Simulation summary

The (100) surface plane of PdZrSb2 in P4/nmm (6.3 Å film) was studied in HSE (remark: doubtful), where its DOS within ~0.2 eV of EF equals 0.404 states/eV per atom. K4NiO4 in C2/m was studied in r²SCAN, where its formation energy equals -1.3 eV per atom. Sr4Cu4Si7Ge in Cm was studied in GAM (remark: doubtful: it includes the strain energy of another functional's geometry), where its energy of mixing ΔE_mix (reference states: SrCuSi2 and SrCuGe2, both in space group Cmcm) equals 3.143 meV atom⁻¹. Within PBEsol0, an Au atom occupying an In lattice site (site 1 of 2) in bixbyite In2O3 in Ia-3 (1 in 16) (remark: doubtful) is found to have a calculated largest gap near EF of 2.192 eV. In experiments on undoped In2O3 (Ia-3), the band gap is 2.8 eV (indirect). The (001) surface plane of Pt2AuAg8 in C2/m (18.3 Å film) was studied in HSE (remark: doubtful: it includes the strain energy of another functional's geometry), where its surface energy per unit area equals 1.3 J/m². SnGe2Si4 in Imm2 was studied in r²SCAN, where its calculated largest gap near EF equals 0.226 eV and its calculated electronic gap between occupied and empty levels equals 0.226 eV. Neutral antisite Se on the Pb sublattice (site 4 of 6) in Pb6SnSe4Te3 in Cm (42-atom cell, from the pure elements) was studied in MACE-MPA-0 (machine-learned potential), where its E_form equals 1.9 eV. Within r²SCAN, Cd3ZnS2Se2 in Amm2 is found to have a calculated largest gap near EF of 0.501 eV and a calculated electronic gap between occupied and empty levels of 0.501 eV.